Computed values

low-density amorphous InGaZnO₄ (5.53 g/cm³), O atom (bonded to 1 In, 1 Ga and 1 Zn; 2.80 Å from the defect) at interstitial H (charge -1; as H on metal; nearest metals In at 1.9 Å, In at 2.0 Å, Zn at 2.2 Å, Ga at 3.2 Å and Zn at 3.3 Å) / LAK on r²SCAN geometries (remark: such values missed their lab check; a learned potential made the glass; usually not the lowest form at this charge) / C_Q (e²qQ/h) of ¹⁷O: 3.93 MHz